DFT results

Task: estimate the r2SCAN+SOC result for trigonal WV2TiN4 (P3m1, trigonal).
Answer: ΔE_f -1.20 eV/atom